DFT results

We ran r2SCAN+rVV10 on NaIr2As2 [#139] and found that its decomposition energy ΔEd (compound minus competing phases) is 35 meV/atom and its density of states at the Fermi level is 0.26 per eV per atom.

When magnesium hexafluorozirconate (MgZrF6) [#148] is calculated with HSE06, the calculated Eg^dir is 9.25 eV.

When Ba6AuInN2 [#38] is calculated with r2SCAN, the formation energy per atom is -0.52 eV/atom.

When BaAu5 [#191] is calculated with r2SCAN, the mass per unit volume is 13.96 g/cc, the decomposition energy ΔEd (compound minus competing phases) is -39 meV/atom, the cohesive energy of the solid is 3.68 eV/atom and the density of states at the Fermi level is 0.48 per eV per atom.

We ran r2SCAN+rVV10 on CuPO2F2 [#12] and found that its mass per unit volume is 3.19 g/cc, its decomposition energy ΔEd (compound minus competing phases) is 51 meV/atom and its cohesive energy of the solid is 4.58 eV/atom.

We ran r2SCAN on TcRuSi2 [Fm-3m] and found that its mass per unit volume is 8.45 g/cc, its decomposition energy ΔEd (compound minus competing phases) is 44 meV/atom, its cohesive energy of the solid is 6.02 eV/atom and its density of states at the Fermi level is 0.50 per eV per atom.

When Rb2KNaO4 [P-6m2] (temperature: 300) is calculated with PET-OMAD, anharmonic (SCPH) (on a structure that the potential relaxed and DFT didn't), the minimum static SCPH frequency in the supercell at 300 K with a machine-learning interatomic potential is 3 cm^-1, the static frequency of the softest cell-doubling mode at 300 K (SCPH, machine-learned potential) is 3 cm^-1, the anharmonicity measure σ^A at 300 K (SCPH, MLIP) is 0.39 and the vibrational free energy F_vib at T = 300 K (SCPH, ML potential) is -15.5 meV/atom.

When NaLiBe2F6 [#15] (gap: G0W0, wavelength: 157, thickness: 500) is calculated with r2SCAN with independent particles and G0W0's gap, at 157 nm, the n at 157 nm (for ħω < direct Eg) is 1.35 and the Δn at 157 nm (for hν < direct Eg) is 0.003.

We ran r2SCAN on LiIrBeAl [#216] and found that its net magnetization is 0.00 μB/atom.

We ran an independent-particle absorption spectrum (r2SCAN, shifted to HSE06's gap) on LiCa3NbN4 [#88] and found that its birefringence Δn at 589 nm is 0.100, its refractive index at 589 nm is 2.37 and its calculated offset of the absorption edge above Eg is 0.31 eV.

We ran r2SCAN+rVV10 on HgBi2P2 [#12] and found that its cell volume per atom is 27.1 Å³/atom.

When Gd2IrPtH4 [#38] is calculated with r2SCAN, the formation energy per atom is -0.76 eV/atom.

We ran r2SCAN+rVV10 on cesium beryllium phosphate (CsBePO4) [#62] and found that its lowest optical phonon frequency ω_opt(Γ) is 18 cm^-1 and its ω_max(Γ) with LO–TO splitting is 1250 cm^-1.

When TlV3O8 [#7] is calculated with HSE06, the calculated band-gap energy is 2.87 eV.

When LuZn [#221] is calculated with LDA, the net magnetization is 0.00 μB/atom.

When Ca2HgGa [#225] is calculated with r2SCAN, from the Fermi surface, the mean plasma frequency is 6.02 eV.